DFT results

r²SCAN+U gives Cs4BaNp3O12 (Im-3m) a volume of 17.9 Å³ per atom. DFT (r2SCAN) predicts that Co3Ni2Ir6 (P-1) has a states at the Fermi level per eV per atom of its element (Co 3d) of 0.94, a states at the Fermi level per eV per atom of its element (Ni 3d) of 0.75 and a states at the Fermi level per eV per atom of its element (Ir 5d) of 0.80. r²SCAN shifted to the HSE06 gap gives MgTeO4 (Pnc2) a refractive index at long wavelengths of 1.90, an electronic permittivity of 3.62, a refractive index at 589 nm of 1.94, a birefringence at long wavelengths of 0.024, a birefringence at 589 nm of 0.018 and a Abbe number of 30. r²SCAN+rVV10 predicts that C19H14NOPS (P-1) has a field gradient Vzz (N) of -8.35 ×10²¹ V/m², a field gradient's asymmetry (N) of 0.16, a quadrupole coupling size (N) of 4.13 MHz, a highest NQR line (N) of 3.26 MHz, a field gradient Vzz (S) of 15.9 ×10²¹ V/m² and a field gradient's asymmetry (S) of 0.64. r²SCAN+rVV10 gives C12H30O24Sm2 (P-1) a hole density of states mass of 9.2 m_e, an effective density of valence states at 300 K of 7e+20 per cm³ and a distance to the next valence band of 0.17 eV. DFT (r2SCAN) predicts that scheelite-type SrZnF4 has a bulk modulus of 66 GPa. DFT (r2SCAN) gives V3Ga4 (P4/nmm) a nearest neighbours (Ga–Ga) of 2.57 Å, a nearest neighbours (V–V) of 2.59 Å and a nearest neighbours (V–Ga) of 2.62 Å. r²SCAN+rVV10 gives AlAsS4 (P222) an electron density of states mass of 2.4 m_e, an effective density of conduction states at 300 K of 9.4e+19 per cm³, a distance to the next conduction band of 0.19 eV, a hole mass of 2.3 m_e, a hole density of states mass of 2.2 m_e and an effective density of valence states at 300 K of 8.1e+19 per cm³. r²SCAN+rVV10 predicts that BiTiS3 (Pnma) has a states at the Fermi level of 0.21 per eV per atom. DFT (r2SCAN) predicts that Ca4IrIn (C2/c) has a field gradient Vzz (In) of -7.85 ×10²¹ V/m², a field gradient's asymmetry (In) of 0.65, a quadrupole coupling size (In) of 147 MHz and a highest NQR line (In) of 23.6 MHz. hybrid DFT (HSE06) gives C12H12Cl2N2Pt (C2/c) a computed band gap of 3.26 eV. hybrid DFT (HSE06) gives AgHgSbSe2 (P2_1/m) a computed band gap of 0.42 eV. hybrid DFT (HSE06) predicts that YTaN2 (P6_3/mmc) has a computed band gap of 0.00 eV. DFT (r2SCAN) predicts that Cr2CoB2 (Cmmm) has a plasma frequency of 3.62 eV, a rms Fermi velocity of 3.22 ×10⁵ m/s, a resistivity times mean free path of 13.5 ×10⁻¹⁶ Ω m², a lowest plasma frequency of 2.90 eV, a highest plasma frequency of 4.19 eV and a resistivity times mean free path along best axis of 10.3 ×10⁻¹⁶ Ω m². DFT (r2SCAN) predicts that Y3Pd5Al (Imma) has a resistivity times mean free path along worst axis of 21.6 ×10⁻¹⁶ Ω m². r²SCAN+U gives FeCr2TiO6 (P1) an electron density of states mass of 7.0 m_e, an effective density of conduction states at 300 K of 4.7e+20 per cm³, a distance to the next conduction band of its spin of 0.02 eV, a distance to the conduction bottom of the other spin of 0.04 eV, a hole mass of 23 m_e and a hole density of states mass of 15 m_e. r²SCAN+rVV10 predicts that Al2Se2IBr (Cm) has a band centre from the valence band top (filled shells, Br 4p) of -2.54 eV. DFT (r2SCAN) gives BaPtIn2Ge (I4mm) a plasma frequency of 4.84 eV, a rms Fermi velocity of 7.33 ×10⁵ m/s, a resistivity times mean free path of 15.8 ×10⁻¹⁶ Ω m², a lowest plasma frequency of 4.68 eV, a highest plasma frequency of 4.92 eV and a resistivity times mean free path along best axis of 14.8 ×10⁻¹⁶ Ω m². DFT (r2SCAN) gives Ti2FeRh (P4/mmm) an electrons per atom (filled shells, Ti 3d) of 2.8, a band centre from the Fermi level (filled shells, Ti 3d) of -2.50 eV, an electrons per atom (filled shells, Fe 3d) of 6.9, a band centre from the Fermi level (filled shells, Fe 3d) of -2.19 eV, an electrons per atom (filled shells, Rh 4d) of 8.3 and a band centre from the Fermi level (filled shells, Rh 4d) of -3.60 eV. DFT (r2SCAN) gives Rb2IrCl2F4 (C2/m) a distance to the next valence band of its spin of 0.02 eV. r²SCAN+rVV10 gives C14H16O4S (P-1) a distance to the next valence band of 0.26 eV. r²SCAN shifted to the HSE06 gap predicts that LiMg2NpO6 (R3) has a refractive index at long wavelengths of 2.05, an electronic permittivity of 4.22, a refractive index at 589 nm of 2.13, a birefringence at long wavelengths of 0.028, a birefringence at 589 nm of 0.035 and a Abbe number of 17. DFT (r2SCAN) predicts that PtGeSe (Pca2_1) has an electrons per atom (filled shells, Pt 5d) of 8.8, a band centre from the valence band top (filled shells, Pt 5d) of -3.58 eV, an electrons per atom (filled shells, Ge 4s) of 1.5, a band centre from the valence band top (filled shells, Ge 4s) of -8.31 eV, an electrons per atom (filled shells, Ge 4p) of 2.5 and a band centre from the valence band top (filled shells, Ge 4p) of -3.44 eV. DFT (r2SCAN) gives Sc3NiCu2Al3 (P-62m) a field gradient Vzz (Sc) of 0.83 ×10²¹ V/m², a field gradient's asymmetry (Sc) of 0.90, a quadrupole coupling size (Sc) of 4.42 MHz, a highest NQR line (Sc) of 0.865 MHz, a field gradient Vzz (Ni) of 3.27 ×10²¹ V/m² and a field gradient's asymmetry (Ni) of 0.00. DFT (r2SCAN) gives the Mössbauer signal from 99Ru nuclei in CoRu5Ga6 (Immm) a mean isomer shift against Ru metal of -0.58 mm/s. DFT (r2SCAN) gives Ni8In2P (P4/mmm) a colour CIELAB (L*) of 82, a colour CIELAB (a*) of -1, a colour CIELAB (b*) of 9 and a colour CIELAB (C*) of 9. r²SCAN+U+rVV10 gives Rb3Tl3CrCl8 (C2/m) a volume of 34.1 Å³ per atom. DFT (r2SCAN) gives ordered Ta0.25Nb0.75Mn (P4/mmm) a shear modulus of 112 GPa, a Young's modulus of 290 GPa, a Poisson ratio of 0.30, a density of 9.95 g/cm³, a hydrostatic bulk modulus of 238 GPa and a universal anisotropy index of 0.67. DFT (r2SCAN) predicts that the Mössbauer signal from 99Ru nuclei in HfRu2IrB (P4/mmm) has an isomer shift against Ru metal (Ru) of -0.29 mm/s, a quadrupole coupling (Ru) of 0.34 mm/s, a field gradient Vzz (Ru) of 4.35 ×10²¹ V/m² and a field gradient's asymmetry (Ru) of 0.82. DFT (r2SCAN) predicts that PtAuZn4 (C2/m) has a plasma frequency of 7.48 eV, a rms Fermi velocity of 10.5 ×10⁵ m/s, a resistivity times mean free path of 9.83 ×10⁻¹⁶ Ω m², a lowest plasma frequency of 6.57 eV, a highest plasma frequency of 8.21 eV and a resistivity times mean free path along best axis of 8.56 ×10⁻¹⁶ Ω m². DFT (r2SCAN) gives La2Pd6P3 (P-62m) a mean Bader basin volume (La) of 20.1 Å³, a mean Bader basin volume (Pd) of 18.2 Å³ and a mean Bader basin volume (P) of 16.9 Å³. DFT (r2SCAN) predicts that Ba3Cu4Zn2 (C2/m) has an interband ε2 (0.5 eV) of 82, an interband ε2 (0.75 eV) of 48, an interband ε2 (1 eV) of 34, an interband ε2 (1.25 eV) of 26, an interband ε2 (1.5 eV) of 19 and an interband ε2 (2 eV) of 11.